Compound, System, Method, Remark, "Log10 of the equilibrium fractional coverage by the intact molecule, ignoring reactions (250 °C)"
TiN(100) (clean surface), "(1,3-cyclohexadiene)(p-cymene)ruthenium adsorbed on a full inhibitor layer of butanethiol (bound by BuSH → C4H9S* + ½ H2; 5.6 per nm²), less one molecule per cell,, lateral cell area 1.78 nm², under 10 Pa of gas", transition-state theory on optB88-vdW//r2SCAN+rVV10, not checked against measurements; the reference layer relaxed to a lower form; with estimated vibrations, -6.8